- C29H33BNO2P in P1, no. 1: r2SCAN+rVV10 electron effective mass m_n* (density of states) 3.3 m_e, 300 K effective density of conduction-band states N_C 1.5e+20 cm⁻³, CB1–CB2 separation 0.11 eV, hole effective mass m_h* 16 m_e, hole density-of-states effective mass 11 m_e, N_V (300 K) 8.7e+20 cm⁻³